DFT results

| formula | space group | system | theory | remark | result | observed |
|---|---|---|---|---|---|---|
| ordered TaRuGa0.5Al0.5 | #38 | - | HISS | - | mean atomic volume 14.9 A^3/atom | - |
| TiMn2Cd | #123 | - | PBEsol | doubtful | a 4.098 Å; c-axis length 3.438 Å; theoretical density 7.770 g cm⁻³; average distance from each atom to its closest neighbor 2.675 Å; mean bond length at the Mn site for 12-fold coordination 2.749 Å | - |
| chalcopyrite ZnSiAs2 | #122 | bromine atom occupying an arsenic lattice site, substituted fraction x = 1/16 | B3PW91 | - | calculated largest E_g near the Fermi energy 1.318 eV; calculated HOMO-LUMO gap 1.318 eV | undoped ZnSiAs2 (chalcopyrite, I-42d): band gap = 1.7 eV (298 K) |
| Zr6CoRu3Sn6 | P-6 | - | PBEsol | - | E_form -0.53 eV atom⁻¹ | - |
| B2S2O9 | - | neutral B vacancy in a sheet, 52-atom cell | r²SCAN | doubtful | E_vac − E_VBM 9.31 eV | - |
| TiPtTe4 | #164 | neutral vacant tellurium site (next to 3 Pt), 24 atoms per supercell | mBEEF | - | electronic density of states near the Fermi level (within about 0.4 eV) 0.512 states/eV per atom | - |
| ordered Cd0.4Zn0.6S0.2Te0.8 | #160 | (11-20) facet, film 8.6 angstroms in thickness | r²SCAN | - | electron affinity χ 3.60 eV | - |
| LiCrGe2O6 | #15 | (001) facet, film 5.1 angstroms in thickness | r²SCAN | - | E_vac − E_VBM 6.24 eV | - |
| Sc8As4S3 | #12 | - | r2SCAN+SOC | - | electronic density of states near the Fermi level (within about 0.4 eV) 0.409 states/eV per atom | - |
| Hf2ZrV2Se10 | #12 | phosphorus atom occupying a selenium lattice site (next to 2 Hf and 1 V), 5% P-doped | vdW-DF2 | - | maximum local spin moment 1.362 μB | - |
| CaGa2Al | #62 | - | SevenNet-0 (machine-learned potential) | - | min. optical phonon freq. at Γ (imag. as negative) 40.45 1/cm | - |
| ZrSSe | Pmn21 | neutral Se vacancy (site 2 of 2), 24-atom cell, from the pure elements | r²SCAN | doubtful: it includes the strain energy of another functional's geometry | formation energy E_f 3.59 eV | - |
| Ba3Pd2Ga2 | #71 | (100) facet, film 10.9 angstroms in thickness | HSE06 | - | calculated E_gap 0.00 eV | - |
| HgSbTeI | #8 | (010) facet, film 10.6 angstroms in thickness | PBEsol | - | electron affinity χ 4.26 eV | - |
| Sc2ZrN3 | #71 | (001) facet, film 19.1 angstroms in thickness | HSE06 | - | E_vac − E_F 2.00 eV | - |
| ZnReF6 | #148 | - | r²SCAN | - | E_form -2.43 eV atom⁻¹ | - |
| CaNb2Ir2 | #139 | manganese atom occupying an iridium lattice site, substituted fraction x = 1/10 | r2SCAN+SOC | - | electronic density of states near the Fermi level (within about 0.4 eV) 0.484 states/eV per atom | - |
| Cs2FeH4 | I4/mmm | - | LDA | doubtful: it includes the strain energy of another functional's geometry | E_form -0.02 eV atom⁻¹ | - |
| Ba3Ca3As2P4 | #189 | - | LDA | doubtful: it includes the strain energy of another functional's geometry | E_form -1.09 eV atom⁻¹ | - |
| MgTi4InC2 | #187 | lead atom occupying a magnesium lattice site, substituted fraction x = 1/4 | HSE06 | - | electronic density of states near the Fermi level (within about 0.4 eV) 0.329 states/eV per atom | - |
| Ba3Sr2Ca | #65 | - | PET-OMAD-S (machine-learned potential) | - | min. optical phonon freq. at Γ (imag. as negative) 29.44 1/cm | - |
| ordered Cd0.625Zn0.375Se0.75Te0.25 | #160 | indium atom occupying a zinc lattice site (site 1 of 3), substituted fraction x = 1/9 | r2SCAN+D3(BJ)-ATM | doubtful: the moment doesn't fit the electron count, so bands are partly filled on this k-mesh | total spin magnetic moment of the cell 0.556 μB; maximum local spin moment 0.139 μB | - |
| Y2Ni2Se | #166 | (11-20) facet, film 7.8 angstroms in thickness | HSE06 | - | electronic density of states near the Fermi level (within about 0.2 eV) 0.372 states/eV per atom; spin polarisation near the Fermi level 20.36 %; maximum local spin moment 0.747 μB | - |
| Ba2SrSi3O9 | #166 | - | SevenNet-l3i5+D3(BJ) (machine-learned potential) | - | mean atomic volume 11.5 A^3/atom | - |